{"compound": "RuCu", "space_group": "R-3m", "method": "AM05", "DOS within ~0.4 eV of E_F [states/eV per atom]": 1.060}
{"compound": "BiRuO3", "space_group": "R3c", "system": "P-for-O substitution (P(O)), 16.7% P substitution", "method": "LDA", "DOS within ~0.4 eV of E_F [states/eV per atom]": 0.578}
{"compound": "FeCo2NiPd4", "space_group": "Pm", "method": "vdW-DF-cx", "DOS within ~0.4 eV of E_F [states/eV per atom]": 1.048, "spin polarization ratio near the Fermi energy [%]": -62.25, "maximum site-projected spin moment [μB]": 2.974}
{"compound": "GaAlNAs", "space_group": "P3m1", "system": "neutral As vacancy (next to 3 Al and 1 Ga), 32-atom cell", "method": "PBE", "DOS within ~0.4 eV of E_F [states/eV per atom]": 0.136}
{"compound": "MoRu2Co", "space_group": "P4/mmm", "system": "Ti-for-Mo substitution (Ti(Mo)), 25% Ti substitution", "method": "PBE", "DOS within ~0.4 eV of E_F [states/eV per atom]": 0.987}
{"compound": "NaTlIn2C2", "space_group": "P-6m2", "system": "Zn-for-Tl substitution (Zn(Tl)), substituted fraction x = 1/4", "method": "WC", "DOS within ~0.4 eV of E_F [states/eV per atom]": 0.275}
{"compound": "rhombohedral bismuth", "system": "substitutional Pb (Pb(Bi)), 6.25% Pb substitution", "method": "r2SCAN+rVV10", "remark": "doubtful", "DOS within ~0.4 eV of E_F [states/eV per atom]": 0.259}
{"compound": "ZrWS2", "space_group": "Pmm2", "system": "Se-for-S substitution (Se(S)) (next to 4 W and 2 Zr), 25% Se substitution", "method": "GFN1-xTB (tight binding)", "remark": "doubtful: it relaxed to a cell whose proportions differ from the given one's by over 8%", "DOS within ~0.4 eV of E_F [states/eV per atom]": 0.929}